C3KPtSb (P-3m1, #164) | DFT-r2SCAN | average volume per atom 18 Å³ per atom
AlO8P2Sc (I-4m2, #119) | DFT-r2SCAN | average volume per atom 10 Å³ per atom
ordered Cs0.5Li0.5Br (I-42d, #122) | DFT-r2SCAN | average volume per atom 34 Å³ per atom
O4Y2 (P2_1/c, #14) | r2SCAN+rVV10 | average volume per atom 13 Å³ per atom
BiCaI (P4/nmm, #129) | rev-vdW-DF2 | average volume per atom 32 Å³ per atom
Bi2BrO4Sc (P4/mmm, #123) | DFT-r2SCAN | average volume per atom 16 Å³ per atom
BeBrN3 (C2/c, #15) | r2SCAN+rVV10 | average volume per atom 17 Å³ per atom
Li2NO2V (C222_1, #20) | r2SCAN+rVV10 | average volume per atom 11 Å³ per atom
Na2Zn (Pnma) | r2SCAN+rVV10 | average volume per atom 28 Å³ per atom
Bi2Cs2Pb (Ibam, #72) | r2SCAN+rVV10 | average volume per atom 50 Å³ per atom
LuZrF7 (P21) | DFT-r2SCAN | average volume per atom 15 Å³ per atom
ClMoNO (P2_1/m, #11) | r2SCAN+D4 | average volume per atom 18 Å³ per atom
O15Ta7 (I-4m2, #119) | r2SCAN+rVV10 | average volume per atom 12 Å³ per atom
BaBiI (P4/nmm, #129) | r2SCAN+rVV10 | average volume per atom 39 Å³ per atom
BiNa4P3Zn4 (Amm2, #38) | r2SCAN+rVV10 | average volume per atom 20 Å³ per atom
PbSe2Sn (R-3m, #166) | r2SCAN+rVV10 | average volume per atom 28 Å³ per atom
Cd2P2Se6 (R-3, #148) | vdW-DF3-opt2 | average volume per atom 24 Å³ per atom
H4Ir2LaY (Amm2, #38) | DFT-r2SCAN | average volume per atom 13 Å³ per atom
HHf2NbS6 (R3m, #160) | r2SCAN+rVV10 | average volume per atom 19 Å³ per atom
LiNaTl (P-3m1, #164) | DFT-r2SCAN | average volume per atom 24 Å³ per atom
Ga12NiU4 (Im-3m, #229) | DFT-r2SCAN | average volume per atom 18 Å³ per atom
Ca2IOs2 (P6_3/mmc, #194) | r2SCAN+rVV10 | average volume per atom 26 Å³ per atom
ThAg2P2 (P-3m1) | DFT-r2SCAN | average volume per atom 21 Å³ per atom
LiO9ReV2 (P3m1, #156) | DFT-r2SCAN | average volume per atom 19 Å³ per atom